Simulation summary

LDA run on Co3 Ge1 Ru1 Si3 (space group R3), -2% biaxial strain in the (0001) plane finished: theoretical band gap = 0.0 eV
r2SCAN+D3(BJ) run on C4H9NO2Se (space group P-1), at 6 GPa finished: theoretical band gap = 3.8 eV
r2SCAN run on Ti6ZnSn (space group P4/mmm) finished: theoretical band gap = 0.0 eV
HSE06 run on Au1 Cu2 Ge1 Te4 (space group I-42m), +1% biaxial strain in the (001) plane finished: theoretical band gap = 0.0 eV